DFT results

Formula & Space group & Case & Functional & Remark & Result \\
\hline
ScTiB₄ & #191 & - & DFT-PBEsol & - & density of states within about 0.2 eV of the Fermi level 0.251 states/eV per atom; shear modulus (Hill average) 239.8 GPa; Young's modulus (Hill average) 533.8 GPa; elastic constant C11 603.1 GPa; elastic constant C12 53.31 GPa; elastic constant C13 87.65 GPa \\
Lu₂Mn₃NiGe₄ & #21 & - & DFT (r2SCAN) & doubtful; without LO-TO splitting & top optical phonon 294 cm-1 \\
SrYIr₄ & #216 & on the lattice of CaYIr4 & DFT-PBEsol & doubtful & electron-phonon coupling constant λ 1.528; electrons' mean free path at 300 K 1.489 nm \\
LaTi₃ & #65 & - & hybrid DFT (HSE06) & doubtful: it relaxed to a cell whose proportions differ from the given one's by over 8% & volume 20.5 Å³/atom \\
TiAuSi₂ & #123 & on the lattice of TiAuAl2 & DFT (LDA) & - & density of states within about 0.2 eV of the Fermi level 0.582 states/eV per atom; mean Fermi velocity 4.321 10⁵ m/s \\
LaScZn2 & Fm-3m & - & DFT (r2SCAN) & - & lattice constant a 7.141 Å; density 5.738 g/cm³; mean distance to the nearest neighbour 3.092 Å \\
CsCd₄P₂As & #123 & - & DFT-PBEsol & doubtful & mean electron mass 0.07 m_e \\
Sr2Pd2Au2SiGe3 & C2 & - & r2SCAN+SOC & - & volume 20.2 Å³/atom \\
CsRbTlInO₄ & #10 & - & MACE-MPA-0 (machine-learned potential) & - & shear modulus (Hill average) 31.12 GPa; Young's modulus (Hill average) 81.85 GPa; highest zone-centre vibration of the computed cell 419.9 cm⁻¹; energy of mixing from Rb2TlInO4 and Cs2TlInO4 in the P2/m structure -1.083 meV/atom; Poisson's ratio (Hill average) 0.315; longitudinal speed of sound in a polycrystal 4.032 km/s \\
SrPtP₂ & #10 & - & PET-OMAD-S (machine-learned potential) & - & shear modulus (Hill average) 35.56 GPa; Young's modulus (Hill average) 92.31 GPa; Poisson's ratio (Hill average) 0.298; longitudinal speed of sound in a polycrystal 4.299 km/s; transverse speed of sound in a polycrystal 2.306 km/s; elastic Debye temperature 276.2 K \\
TaSnSe₂ & #187 & - & DFT (r2SCAN) & - & lattice constant a 3.437 Å; lattice constant c 9.251 Å; density 8.028 g/cm³; mean distance to the nearest neighbour 2.682 Å; mean distance from Sn to its 2 nearest neighbours 2.964 Å \\
Y₅Ag & #123 & - & DFT-PBEsol & - & energy of formation -0.08 eV/atom \\